{"compound": "Ni5Pd3", "space_group": "I4/mmm", "system": "+1% biaxial strain in the (001) plane", "method": "MACE-MPA-0 (machine-learned potential)", "E(ε) − E(0) [meV per atom]": 1.481, "mean biaxial stress (tension positive) [GPa]": 1.813}
{"compound": "tetragonal PbTiO3", "space_group": "P4mm", "system": "-0.8% biaxial strain in the (001) plane", "method": "PET-MAD-S 1.6 (machine-learned potential)", "E(ε) − E(0) [meV per atom]": 0.584, "mean biaxial stress (tension positive) [GPa]": -0.818}